When InN (indium nitride) (P-6m2) is calculated with rSCAN (remark: doubtful: it includes the strain energy of another functional's geometry), the relative energy vs. the wurtzite polymorph is 589.4 meV per atom.